Simulation summary

AlMe2(OiPr) adsorbed on amorphous Si3N4 with 4.3 NH2 and 4.3 NH per nm², coverage 0.86 per nm², intact; r2SCAN+rVV10 (remark: one small patch, and a learned potential made the glass; the surface is metastable, as it has a lower form); shortest interfacial Al-N bond, adsorbate Al to substrate N 2.02 Å; length of the shortest N-H···O H-bond, measured from the surface H atom to the acceptor 2.04 Å; largest change in Al-O bond length on adsorption 0.068 Å; largest change in Al-C bond length on adsorption 0.029 Å
AlCl3 adsorbed on θ-TaN(0001), with a full layer of NH in the places of the next N, coverage 1.12 per nm², intact; rev-vdW-DF2 (remark: an idealized termination; a bond of the surface opens); shortest interfacial Al-N bond, adsorbate Al to substrate N 1.86 Å
AlEt3 adsorbed on TiN(111), with a full layer of NH in the places of the next N, coverage 1.08 per nm², intact; vdW-DF2 (remark: an idealized termination); shortest interfacial Al-N bond, adsorbate Al to substrate N 2.20 Å